Calculated properties

bare NiSi(010), in the setting Pnma, whose b is the shortest axis, C atom (in C4F5; bonded to 2 F and C) of reacted hexafluorobutadiene (split into C4F5 (on Ni and Si) and F (on Si)), coverage 0.89 per nm²
functional: PBEsol ΔSCF on r2SCAN+rVV10 geometries
remark: not checked against measurements; the thin slab distorts; the surface is metastable, as it has a lower form; other products may be lower
E_B(C 1s) + Φ(adsorbate-free surface) − E_B(C 1s, C bonded to 2 F and C in C4F6 gas): -3.87 eV

CH2N(ads) → CH2(ads) + N(ads) on NiAl(110) with mixed Al/Ni termination
functional: RPBE//rev-vdW-DF2
forward barrier E_a,fwd, referenced to the adsorbed reactant: 1.92 eV

amorphous SiOCN (hydrogen content 11 at.%, cell composition Si40O40N18C10H14), reaction Si-C + H2O → Si-OH + H-C of one molecule with one Si-C bond, at one 1.98 Å bond picked for a low transition state and for a low product, with the attacked Si bonded to 2 O, 1 N and 1 C, and the leaving C to 2 H and 2 Si at angles of 97°, 109° and 140° to the bond
functional: rev-vdW-DF2 on r2SCAN+rVV10 geometries
remark: the same calculation in r2SCAN+rVV10 missed its lab check on reaction energies; the glass is a bond-switching model
reaction energy relative to the gas-phase molecule and the pristine glass (negative = exothermic): -2.49 eV

bare Rh(111), reacted NbCl5 (split into Cl4Nb (on Rh) and Cl (on Rh)), coverage 1.01 per nm²
functional: r2SCAN on r2SCAN+rVV10 geometries
remark: other products may be lower
work function with the adsorbate present: 5.34 eV